Calculated properties

| Compound | System | Theory | Remark | Result |
|---|---|---|---|---|
| thermal ALD of MoSi2 on Mo/Si-terminated tetragonal MoSi2(110) from MoH2Cp2, then Si2H6 | doses: 10 Pa for 2 s then 100 Pa for 10 s, with 5 s purges | a mean-field microkinetic model on RPBE//rev-vdW-DF2 (worse than guessing on published processes) | this model missed its lab check; the precursor already loosens a ligand as it lands; the model has no sink for the precursor's carbon, so any that stays limits growth; no growth of MoSi2, with solid C favoured; that may be false, as this functional puts deposition too far uphill | net per-cycle Mo growth at 400 °C 0.00 atoms/nm²; net per-cycle Si growth at 400 °C 0.00 atoms/nm² |
| thermal ALD of Mo5Si3 on Si-terminated Mo5Si3(110) from MoO2Br2, then Si2Cl6, then H2 | doses: 10 Pa for 2 s then 100 Pa for 10 s then 100 Pa for 10 s, with 5 s purges | a mean-field microkinetic model on RPBE//rev-vdW-DF2 (worse than guessing on published processes) | this model missed its lab check; saturation is unsure, as dense layers rebuild the surface; no growth of Mo5Si3, with solid SiO2 favoured; that may be false, as this functional puts deposition too far uphill | net per-cycle Mo growth at 400 °C -0.0053 atoms/nm²; net per-cycle Si growth at 400 °C -0.0073 atoms/nm² |
| Mo thermal ALD on Mo(111) (precursor: Mo(C6H5C2H5)2, reactant: CH3OH) | doses: 10 Pa for 2 s then 100 Pa for 10 s, with 5 s purges, PhEt: ethylbenzene | a mean-field microkinetic model on rev-vdW-DF2 (worse than guessing on published processes) | this model missed its lab check; the precursor already loosens a ligand as it lands; the model has no sink for the precursor's carbon, so any that stays limits growth; no growth of Mo, with solid C favoured; that may be false, as this functional puts deposition too far uphill | net per-cycle Mo growth at 200 °C 0.00 atoms/nm²; net per-cycle Mo growth at 300 °C 0.00 atoms/nm²; net per-cycle Mo growth at 400 °C 0.00 atoms/nm² |